Simulation summary

The reaction SiMe3(NMe2) → SiMe3* + NMe2* (SiMe3(NMe2) = (dimethylamino)trimethylsilane) on amorphous WO₃ with an OH density of 4.1 nm⁻², as a model of native W oxide (lateral cell area: 1.46 nm²) was studied in r²SCAN+rVV10 (remark: one patch of a glass that a learned potential made), where its Bader net atomic charge of the reacting W at the saddle point equals 3.01 e, its Bader net atomic charge of the reacting O at the saddle point equals -1.21 e, its Bader net atomic charge of the reacting Si at the saddle point equals 2.97 e and its Bader net atomic charge of the reacting N at the saddle point equals -1.21 e.
Within r²SCAN+rVV10, the reaction Hf(OtBu)4 → C16H35HfO4* + H* (by C-H scission; Hf(OtBu)4 = tetrakis(tert-butoxo)hafnium) at a full inhibitor layer of (dimethylamino)trimethylsilane (bound by SiMe3(NMe2) → SiC5H14N* + ½ H2; 2.0 per nm²), less one molecule per cell, on clean (110) surface of tungsten (lateral cell area: 1.48 nm²) is found to have a Bader net atomic charge of the reacting W at the saddle point of 0.26 e, a Bader net atomic charge of the reacting C at the saddle point of -0.24 e and a Bader net atomic charge of the reacting H at the saddle point of -0.16 e.